ωB97M-V/SMD//B3LYP-D4 gives the BF2-OSi(OH)3 + H3O⁺ acid hydrolysis reaction in water (B-O cleavage, borosilicate glass cluster model) (1 M etchant, 3 more waters treated explicitly, associative channel) (remark: this method missed its lab check; probably too high, as the hydronium must stay beside the bond) a relative Gibbs energy of the pre-reactive complex (25 °C, separated reactants as zero) of 31.5 kJ mol⁻¹, a G_rel of the B–O bond-forming, H-transfer transition state TS1 (25 °C, zero at separated reactants) of 33.4 kJ mol⁻¹, a G_rel of the 1st intermediate (adduct, T = 25 °C, referenced to separated reactants) of 3.8 kJ mol⁻¹, a free energy of intermediate 2 (an adduct) with respect to the isolated reactants at 25 °C of 13.1 kJ mol⁻¹ and a relative Gibbs energy of the post-reaction complex (25 °C, separated reactants as zero) of 12.9 kJ mol⁻¹.
ωB97M-V/C-PCM//B3LYP-D4 gives the aqueous cleavage of the Ge-H bond of Ge(OH)3-H by OH⁻ (3 further explicit waters, etchant at 1 mol/L, associative path) (remark: this method missed its lab check) a relative Gibbs energy of the pre-reactive complex (25 °C, separated reactants as zero) of -2.7 kJ mol⁻¹, a G_rel of the Ge–O bond-forming, H-transfer transition state TS1 (25 °C, zero at separated reactants) of 17.9 kJ mol⁻¹, a G_rel of the 1st intermediate (adduct, T = 25 °C, referenced to separated reactants) of -2.8 kJ mol⁻¹, a ΔG of TS2 vs. separated reactants (Ge–H cleavage, 25 °C) of 82.2 kJ mol⁻¹, a Gibbs free energy change at 25 °C from the separated reactants to the second intermediate, with the bond broken and a new group bonded to the central atom of 68.9 kJ mol⁻¹ and a ΔG‡ for H transfer via TS3 measured from the separated reactants at 25 °C of 75.9 kJ mol⁻¹.
PBE0-D3(BJ)/SMD//B3LYP-D4 predicts that the aqueous cleavage of the Si-O bond of SiH(OSiH3)2-OSiH3 (a cluster model of hydrogen silsesquioxane) by F⁻ (3 further explicit waters, etchant at 1 mol/L, associative path) (remark: this method missed its lab check) has a relative Gibbs energy of the pre-reactive complex (25 °C, separated reactants as zero) of 44.5 kJ mol⁻¹, a ΔG(separated reactants → intermediate adduct) at 25 °C of 37.2 kJ mol⁻¹, a ΔG of TS2 vs. separated reactants (Si–O cleavage, 25 °C) of 71.3 kJ mol⁻¹ and a relative Gibbs energy of the post-reaction complex (25 °C, separated reactants as zero) of 42.0 kJ mol⁻¹.
PBE0-D3(BJ)/SMD//B3LYP-D4 gives the aqueous oxidation of the Si-Si bond of SiF-Si under the dimer of a nine-atom cage cut from Si(100) and capped with H (a cluster model of silicon) by H2O2 (multistep oxidation in 1 M etchant with 3 extra explicit solvent waters) (remark: this method missed its lab check) a relative Gibbs energy of the pre-reactive complex (25 °C, separated reactants as zero) of 31.2 kJ mol⁻¹, a G_rel of the Si–O bond-forming, H-transfer transition state TS1 (25 °C, zero at separated reactants) of 70.3 kJ mol⁻¹, a ΔG(separated reactants → intermediate adduct) at 25 °C of 63.0 kJ mol⁻¹, a G(TS2) − G(separated reactants) at 25 °C (TS2: Si–O formation, Si–Si and O–O cleavage, 2 H transfers) of 69.6 kJ mol⁻¹ and a relative Gibbs energy of the post-reaction complex (25 °C, separated reactants as zero) of -465.3 kJ mol⁻¹.
PBE0-D3(BJ)/SMD//B3LYP-D4 gives aqueous-phase silicon–nitrogen bond scission by HF in silicon oxynitride modeled as the Si(OSiH3)3-NHSiH3 cluster (1 M etchant, 3 more waters treated explicitly, associative channel) (remark: this method missed its lab check) a relative Gibbs energy of the pre-reactive complex (25 °C, separated reactants as zero) of 27.4 kJ mol⁻¹, a G_rel of the Si–F bond-forming, H-transfer transition state TS1 (25 °C, zero at separated reactants) of 61.0 kJ mol⁻¹, a G_rel of the 1st intermediate (adduct, T = 25 °C, referenced to separated reactants) of 54.6 kJ mol⁻¹, a TS2 free energy referenced to the free reactants (H-transfer step, T = 25 °C) of 51.4 kJ mol⁻¹, a free energy of intermediate 2 (an adduct) with respect to the isolated reactants at 25 °C of 5.0 kJ mol⁻¹ and a ΔG(TS3, Si–N cleavage) vs. separated reactants at 25 °C of 26.1 kJ mol⁻¹.
DLPNO-CCSD(T)/CBS//B3LYP-D4 plus ωB97M-V/SMD solvation gives the aqueous cleavage of the Ga-As bond of Ga(OH)2(H2O)-AsH2 (a cluster model of GaAs) by OH⁻ (3 further explicit waters, etchant at 1 mol/L, hydrolysis) (remark: this method missed its lab check; includes the metal's uptake of water; the metal may hold too few waters) a relative Gibbs energy of the pre-reactive complex (25 °C, separated reactants as zero) of -46.2 kJ mol⁻¹, a free energy ΔG at 25 °C of the first activated complex, in which Ga-O forms as Ga-As breaks, taking the separated reactants as zero of 42.4 kJ mol⁻¹, a Gibbs energy of the intermediate relative to the separated reactants (with the bond broken and no new group other than water on the metal, 25 °C) of 27.2 kJ/mol, a TS2 free energy referenced to the free reactants (H-transfer step, T = 25 °C) of 28.1 kJ mol⁻¹ and a relative Gibbs energy of the post-reaction complex (25 °C, separated reactants as zero) of -50.4 kJ mol⁻¹.
LC-ωPBE-D3(BJ)/SMD//B3LYP-D4 predicts that the aqueous cleavage of the W-O bond of WO2(OH)-OWO2OH (a cluster model of WO3) by HF with H3O⁺ (3 further explicit waters, etchant at 1 mol/L, its parts already together, a path on which the metal first binds the new group) (remark: this method missed its lab check; includes the metal's uptake of water; the metal may hold too few waters; forms with a further bridge, which can be much lower, were left out) has a relative Gibbs energy of the pre-reactive complex (25 °C, separated reactants as zero) of 15.2 kJ mol⁻¹, a G_rel of the W–F bond-forming, H-transfer transition state TS1 (25 °C, zero at separated reactants) of 23.0 kJ mol⁻¹, a ΔG(INT1) at 25 °C relative to separated reactants (scissile bond intact, incoming non-water ligand coordinated to the metal) of -54.3 kJ mol⁻¹, a TS2 free energy referenced to the free reactants (H-transfer step, T = 25 °C) of -40.5 kJ mol⁻¹, a second-intermediate free energy referenced to the free reactants (bond not yet broken, entering group other than water bonded to the metal, 25 °C) of -40.3 kJ mol⁻¹ and a ΔG(TS3, W–O cleavage) vs. separated reactants at 25 °C of -4.0 kJ mol⁻¹.
ωB97M-V/C-PCM//B3LYP-D4 gives the aqueous cleavage of the B-O bond of [BF3-OH]⁻ by HF with H3O⁺ (with 3 extra waters treated explicitly, 1 mol L⁻¹ preassembled etchant, direct pathway involving no adduct) (remark: this method missed its lab check) a relative Gibbs energy of the pre-reactive complex (25 °C, separated reactants as zero) of -8.6 kJ mol⁻¹, an activation free energy with respect to the isolated reactants at 25 °C (B–O scission with B–F formation and H transfer) of 55.0 kJ mol⁻¹ and a relative Gibbs energy of the post-reaction complex (25 °C, separated reactants as zero) of -36.1 kJ mol⁻¹.
ωB97M-V/C-PCM//B3LYP-D4 gives the aqueous oxidation of the Ge-Si bond of GeH2(SiH3)-SiH3 (a cluster model of SiGe) by peracetic acid (3 further explicit waters, etchant at 1 mol/L, one-step oxidation) (remark: this method missed its lab check) a relative Gibbs energy of the pre-reactive complex (25 °C, separated reactants as zero) of 35.8 kJ mol⁻¹, a Gibbs energy of the transition state relative to the separated reactants (Ge-O forms, Si-O forms, Ge-Si breaks, O-O breaks and 2 H transfers, 25 °C) of 125.3 kJ/mol and a relative Gibbs energy of the post-reaction complex (25 °C, separated reactants as zero) of -389.5 kJ mol⁻¹.
DLPNO-CCSD(T)/CBS//B3LYP-D4 plus ωB97M-V/SMD solvation predicts that the aqueous cleavage of the Si-O bond of Si(OSiH3)3-OH (a cluster model of SiO2) by HF2⁻ (3 further explicit waters, etchant at 1 mol/L, associative path) (remark: this method missed its lab check) has a relative Gibbs energy of the pre-reactive complex (25 °C, separated reactants as zero) of 28.1 kJ mol⁻¹, a G(TS1) − ΣG(isolated reactants) at 25 °C (Si–F bond formation and 2 H transfers) of 60.2 kJ mol⁻¹, a G_rel of the 1st intermediate (adduct, T = 25 °C, referenced to separated reactants) of 36.3 kJ mol⁻¹, a G(TS2, 2 H transfers) − G(separated reactants) at 25 °C of 58.6 kJ mol⁻¹, a free energy of intermediate 2 (an adduct) with respect to the isolated reactants at 25 °C of 42.3 kJ mol⁻¹ and a ΔG(TS3, Si–O cleavage) vs. separated reactants at 25 °C of 53.5 kJ mol⁻¹.
LC-ωPBE-D3(BJ)/SMD//B3LYP-D4 gives the aqueous cleavage of the Si-Si bond of Si(OH)2F-SiH3 (a cluster model of silicon) by HF2⁻ (3 further explicit waters, etchant at 1 mol/L, associative path) (remark: this method missed its lab check) a relative Gibbs energy of the pre-reactive complex (25 °C, separated reactants as zero) of 14.8 kJ mol⁻¹, a Gibbs free energy of the first transition state (Si-F bond formation) relative to the separated reactants at 25 °C of 30.3 kJ mol⁻¹, a G_rel of the 1st intermediate (adduct, T = 25 °C, referenced to separated reactants) of 15.4 kJ mol⁻¹, a free energy of the Si–Si cleavage transition state TS2 at 25 °C relative to the reactants at infinite separation of 87.3 kJ mol⁻¹, a Gibbs free energy change at 25 °C from the separated reactants to the second intermediate, with the bond broken and a new group bonded to the central atom of 61.7 kJ mol⁻¹ and a relative Gibbs energy of the post-reaction complex (25 °C, separated reactants as zero) of -108.0 kJ mol⁻¹.
ωB97M-V/C-PCM//B3LYP-D4 gives the aqueous cleavage of the Si-O bond of Si(OH)3-OZr(OH)3 (a cluster model of a silicate of Zr) by HF2⁻ (3 further explicit waters, etchant at 1 mol/L, associative path) (remark: this method missed its lab check; includes the metal's uptake of water; the metal may hold too few waters; forms with a further bridge, which can be much lower, were left out) a relative Gibbs energy of the pre-reactive complex (25 °C, separated reactants as zero) of -64.6 kJ mol⁻¹, a Gibbs free energy of the first transition state (Si-F bond formation) relative to the separated reactants at 25 °C of -33.5 kJ mol⁻¹, a G_rel of the 1st intermediate (adduct, T = 25 °C, referenced to separated reactants) of -44.3 kJ mol⁻¹, a TS2 free energy referenced to the free reactants (H-transfer step, T = 25 °C) of -21.0 kJ mol⁻¹, a free energy of intermediate 2 (an adduct) with respect to the isolated reactants at 25 °C of -42.2 kJ mol⁻¹ and a ΔG(TS3, Si–O cleavage) vs. separated reactants at 25 °C of -39.7 kJ mol⁻¹.